Simulation summary

Compound  Symmetry  Theory  Result
In2MnHfTiS6  C2  DFT-r2SCAN  mean distance from Hf to its 6 nearest neighbours 2.534 Å; mean distance from Ti to its 6 nearest neighbours 2.460 Å
Hf3 S5 Se1  Cm, monoclinic  HSE06+D3  mean distance from Hf to its 6 nearest neighbours 2.554 Å
ordered Hf2.5Zr0.5Se4  P1, triclinic  DFT-r2SCAN  mean distance from Hf to its 6 nearest neighbours 2.721 Å
HfZrV2C3N  P2/m  DFT-r2SCAN  mean distance from Hf to its 6 nearest neighbours 2.250 Å; mean distance from Zr to its 6 nearest neighbours 2.264 Å
Hf1 N8 Sc3 Ti4  C2/m, monoclinic  DFT-r2SCAN  mean distance from Hf to its 6 nearest neighbours 2.176 Å; mean distance from Ti to its 6 nearest neighbours 2.168 Å
In4Hf2SnO12  P1  DFT-r2SCAN  mean distance from Hf to its 6 nearest neighbours 2.102 Å
Hf2ZrNi4Ge2Si2  Imm2  DFT-r2SCAN  mean distance from Hf to its 6 nearest neighbours 2.743 Å
Hf1 S4 Se2 Ti1 Zr1  Cm, monoclinic  HSE06+D3  mean distance from Hf to its 6 nearest neighbours 2.563 Å; mean distance from Zr to its 6 nearest neighbours 2.606 Å